Simulation summary

When BiMgAsIBr in R3m is calculated with the study of doping limits (r2SCAN+rVV10, against HSE06's band edges), the n-type doping limit below the CBM is 0.50 eV. When ordered Sn0.75Ge0.25O2 in P21/c, no. 14 is calculated with the study of doping limits (r2SCAN, against HSE06's band edges), the n-type doping limit below the CBM is -2.10 eV. When Sr2Bi2O2Se3 in C2/m, no. 12 is calculated with the study of doping limits (r2SCAN, against HSE06's band edges), the n-type doping limit below the CBM is 0.15 eV and the p-type doping limit relative to the valence band maximum is -0.08 eV. We ran the study of doping limits (r2SCAN, against HSE06's band edges) on Cu2ZnSnSe2S2 in Fmm2 and found that its n-type doping limit below the CBM is 0.35 eV and its p-type doping limit relative to the valence band maximum is 0.01 eV. When monoclinic Ga2S3 in Cc, no. 9 is calculated with the study of doping limits (r2SCAN, against HSE06's band edges), the n-type doping limit below the CBM is 0.22 eV and the p-type doping limit relative to the valence band maximum is 0.25 eV. We ran the study of doping limits (r2SCAN, against HSE06's band edges) on Be2Ge2As3P in C2 and found that its n-type doping limit below the CBM is 0.11 eV, its p-type doping limit relative to the valence band maximum is -0.33 eV and its minimum of the electron and hole doping limits is -0.33 eV. When Li2Mg3Ge2Se8 in P21, no. 4 is calculated with the study of doping limits (r2SCAN, against HSE06's band edges), the n-type doping limit below the CBM is 0.59 eV, the p-type doping limit relative to the valence band maximum is 1.12 eV and the minimum of the electron and hole doping limits is 0.59 eV. We ran the study of doping limits (r2SCAN, against HSE06's band edges) on NbSbO4 in Pnna and found that its n-type doping limit below the CBM is 0.96 eV. When tetragonal Na3PS4 is calculated with the study of doping limits (r2SCAN, against HSE06's band edges), the n-type doping limit below the CBM is 1.08 eV. When Ga4Sb3As in I-42m is calculated with the study of doping limits (r2SCAN+rVV10, against HSE06's band edges), the n-type doping limit below the CBM is -0.25 eV and the p-type doping limit relative to the valence band maximum is -0.84 eV. When MgZnSn2As4 in I-4, no. 82 is calculated with the study of doping limits (r2SCAN+rVV10, against HSE06's band edges), the n-type doping limit below the CBM is -0.30 eV and the p-type doping limit relative to the valence band maximum is 0.27 eV. When Bi2GeTe4 in R-3m, no. 166 is calculated with the study of doping limits (r2SCAN+rVV10, against HSE06's band edges), the n-type doping limit below the CBM is 0.59 eV and the p-type doping limit relative to the valence band maximum is 0.39 eV. We ran the study of doping limits (r2SCAN, against HSE06's band edges) on SmZnAsO in R-3m and found that its n-type doping limit below the CBM is 0.69 eV and its p-type doping limit relative to the valence band maximum is -1.04 eV. When Mg30HgZnSe31 in Cm, no. 8 is calculated with the study of doping limits (r2SCAN+rVV10, against HSE06's band edges), the n-type doping limit below the CBM is 0.96 eV, the p-type doping limit relative to the valence band maximum is 0.99 eV and the minimum of the electron and hole doping limits is 0.96 eV. When Cu3AsS4 in Pmn21 is calculated with the study of doping limits (r2SCAN, against HSE06's band edges), the n-type doping limit below the CBM is 0.35 eV and the p-type doping limit relative to the valence band maximum is -1.13 eV. We ran the study of doping limits (r2SCAN, against HSE06's band edges) on CuHg2GaS4 in I-4, no. 82 and found that its n-type doping limit below the CBM is -0.09 eV and its p-type doping limit relative to the valence band maximum is 0.25 eV. We ran the study of doping limits (r2SCAN+rVV10, against HSE06's band edges) on LiBaSb in P63/mmc, no. 194 and found that its n-type doping limit below the CBM is -0.49 eV. We ran the study of doping limits (r2SCAN+rVV10, against HSE06's band edges) on Li4ZnGe2TeSe6 in Cc, no. 9 and found that its n-type doping limit below the CBM is 1.09 eV. When LiNbO2 in P63/mmc, no. 194 is calculated with the study of doping limits (r2SCAN, against HSE06's band edges), the n-type doping limit below the CBM is 0.43 eV. We ran the study of doping limits (r2SCAN+rVV10, against HSE06's band edges) on Hg2CdTe2S in Cmc21, no. 36 and found that its n-type doping limit below the CBM is -0.51 eV, its p-type doping limit relative to the valence band maximum is -0.07 eV and its higher of the two doping limits, each measured into the gap from its band edge is -0.07 eV. We ran the study of doping limits (r2SCAN, against HSE06's band edges) on DyCuO2 in P63/mmc and found that its n-type doping limit below the CBM is 1.78 eV, its p-type doping limit relative to the valence band maximum is -0.01 eV and its minimum of the electron and hole doping limits is -0.01 eV. When Al5Si18C20PN4 in Pm, no. 6 is calculated with the study of doping limits (r2SCAN, against HSE06's band edges), the n-type doping limit below the CBM is 0.09 eV, the p-type doping limit relative to the valence band maximum is 1.74 eV and the minimum of the electron and hole doping limits is 0.09 eV. When SbAs3Te6 in P21/m, no. 11 is calculated with the study of doping limits (r2SCAN+rVV10, against HSE06's band edges), the n-type doping limit below the CBM is 0.25 eV and the p-type doping limit relative to the valence band maximum is -0.06 eV. When KScTe2 in P63/mmc is calculated with the study of doping limits (r2SCAN, against HSE06's band edges), the n-type doping limit below the CBM is -0.59 eV and the p-type doping limit relative to the valence band maximum is -0.69 eV. We ran the study of doping limits (r2SCAN, against HSE06's band edges) on CaIn2Se4 in Fddd, no. 70 and found that its n-type doping limit below the CBM is 0.47 eV. We ran the study of doping limits (r2SCAN+rVV10, against HSE06's band edges) on HfTiN2I2 in P2/c, no. 13 and found that its n-type doping limit below the CBM is -0.37 eV. We ran the study of doping limits (r2SCAN, against HSE06's band edges) on BaTa6O16 in Amm2, no. 38 and found that its n-type doping limit below the CBM is 0.48 eV and its p-type doping limit relative to the valence band maximum is 1.42 eV. We ran the study of doping limits (r2SCAN, against HSE06's band edges) on Y2ScN3 in P-3m1 and found that its n-type doping limit below the CBM is -2.31 eV, its p-type doping limit relative to the valence band maximum is 0.16 eV and its higher of the two doping limits, each measured into the gap from its band edge is 0.16 eV. When Zn4OTe2S in I-4, no. 82 is calculated with the study of doping limits (r2SCAN, against HSE06's band edges), the n-type doping limit below the CBM is -0.50 eV. When Mg9HgAl4Se16 in C2, no. 5 is calculated with the study of doping limits (r2SCAN, against HSE06's band edges), the n-type doping limit below the CBM is 0.91 eV, the p-type doping limit relative to the valence band maximum is 0.65 eV and the minimum of the electron and hole doping limits is 0.65 eV. We ran the study of doping limits (r2SCAN+rVV10, against HSE06's band edges) on Cd4Te2SeS in Pc, no. 7 and found that its n-type doping limit below the CBM is -0.53 eV and its p-type doping limit relative to the valence band maximum is -0.10 eV. When ordered Mg0.5Hg0.5S in I-42d, no. 122 is calculated with the study of doping limits (r2SCAN, against HSE06's band edges), the n-type doping limit below the CBM is -0.16 eV.